near-interface In_P in the Al2O3/In-terminated InP(001) system, 7.8 Å into the InP from interface 2, the lower cation-terminated (001) face of InP against Al2O3, at a site bonded to 4 In / DFT-HSE06 (remark: one site in one model; a metastable level; includes a wider rearrangement of the stack; its depth differs with its charge; this method missed its lab check) / (+4/+3) charge transition level above the VBM of InP: 0.27 eV / E_CBM(InP) − ε(+4/+3): 1.05 eV / (+4/+3) charge transition level above the a-Al2O3 VBM: 1.51 eV / EC − Et (+4/+3, a-Al2O3): 3.93 eV